First-principles data

Crystal; Symmetry; Case; Method; Remark; Result
3C-SiC; F-43m; (Vac_C + H_i) complex, 3C polytype, charge 0, spin 1/2, about C2v symmetry, nucleus: Si with 1 H at 1.63 Å and 3 C at 1.87 to 1.89 Å, with the most spin, mean of 2 alike; HSE06; the isotropic part lacks core polarization; "isotropic hyperfine constant a(²⁹Si) -277 MHz; axial spin-dipolar term b of the ²⁹Si A-tensor (A∥ = a_iso + 2b) -35.9 MHz"
reaction 6 Al(N(CH3)2)3(g) + TiCpCl3(g) → Al3Ti(s) + 3 AlCl(g) + 18 CH3NCH2(g) + 5/2 C2H2(g) + 9 H2(g); -; -; CCSD(T) with measured sublimation enthalpies and rev-vdW-DF2's formation energy of the solid; -; 298 K reaction enthalpy 33.40 eV
gaseous AlPh; -; name: phenylaluminium; ωB97M-V//ωB97X-D3(BJ); not checked against measurements; adiabatic electron affinity (AEA) 0.14 eV
an isolated pair of neutral Li and Na atoms; -; lowest electronic state found; scalar-relativistic r2SCAN; -; energy gap between the two lowest electronic configurations found at 1.8 Å 0.92 eV